Simulation summary

According to DFT-PBEsol, a sheet of Hf2TiSnS8 (+1.5% uniaxial strain in its plane, at right angles to a shortest lattice vector, other dimensions held) (remark: doubtful: the differences between the cells may be largely numerical noise or rounding) has a CBM effective mass of 0.35 m₀.
According to DFT-r2SCAN, In2Ga3Al3N8 (Pm) (-3% biaxial strain in the (001) plane, other dimensions held) has a CBM effective mass of 0.24 m₀.
At the GLLB-SC level, ScN (P63/mmc) (+1.5% biaxial strain in the (0001) plane) shows a CBM effective mass of 0.46 m₀.
At the DFT-PBEsol level, an atomically thin sheet of GaGe2SbS5 (on the lattice of ScGe2SbS5) shows a CBM effective mass of 0.17 m₀.
At the rev-vdW-DF2 level, AsBN2 (R3m) (remark: doubtful) shows a CBM effective mass of 0.82 m₀.
At the DFT-PBE level, Na3BiSe3 (P213) (at 2 GPa) shows a CBM effective mass of 0.85 m₀.
At the DFT-r2SCAN level, Mg3SeTe2 (Imm2) shows a CBM effective mass of 0.21 m₀.
According to DFT-PBEsol, Li2TaNbO6 (Amm2) (remark: doubtful) has a CBM effective mass of 2.50 m₀.
According to PBE+D3, InGa3P4 (Pm) has a CBM effective mass of 0.11 m₀.
At the rev-vdW-DF2 level, NbW2ReS8 (Pmm2) (+0.8% uniaxial strain along [001]) shows a CBM effective mass of 0.67 m₀.
At the DFT-r2SCAN level, a sheet of W2Mo2S5Se3 (+3.6% uniaxial strain in its plane, at right angles to a shortest lattice vector, other dimensions held) shows a CBM effective mass of 0.36 m₀.
At the optB86b-vdW level, HfSi7C8 (Pm) shows a CBM effective mass of 0.44 m₀.
According to DFT-r2SCAN, LiBiTi2O6 (R3) (+1% biaxial strain in the (0001) plane) (remark: doubtful) has a CBM effective mass of 1.69 m₀.
According to r2SCAN+rVV10, BiTaC2 (R3m) has a CBM effective mass of 0.53 m₀.
At the DFT-r2SCAN level, B1 potassium iodide (at 1.5 GPa) shows a CBM effective mass of 0.33 m₀. In the lab, KI (Fm-3m) at ambient pressure shows an electron mass of 0.4 m_e (band mass, cyclotron resonance).
At the DFT-PBEsol level, NaLiAl2Se4 (C2221) shows a CBM effective mass of 0.25 m₀.
At the DFT (LDA) level, SnPSe3 (P21/c) (-3% uniaxial strain along [100]) (remark: doubtful: the k-points may have missed a band edge, or a crossing of bands) shows a CBM effective mass of 0.46 m₀.
According to GLLB-SC, BaSrTi2O6 (BST50) (I4mm) (-1.2% biaxial strain in the (001) plane) has a CBM effective mass of 0.79 m₀.
At the DFT-PBE level, ScAlO3 (scandium aluminate) (R32) shows a CBM effective mass of 1.87 m₀.
At the DFT (LDA) level, LaScO3 (lanthanum scandate) (R-3c) shows a CBM effective mass of 1.06 m₀.
At the DFT-PBEsol level, Li2Sr2CTe (Pmn21) (-1.6% uniaxial strain along [100]) shows a CBM effective mass of 0.18 m₀.
According to DFT-PBEsol, HfZr3O8 (Pm) (-1.2% biaxial strain in the (001) plane) (remark: doubtful) has a CBM effective mass of 1.91 m₀.
At the DFT-r2SCAN level, InAlO3 (P63/mmc) (+1% biaxial strain in the (10-10) plane) shows a CBM effective mass of 0.29 m₀.
At the DFT-r2SCAN level, In2Ga2AlSb5 (C222) shows a CBM effective mass of 0.03 m₀.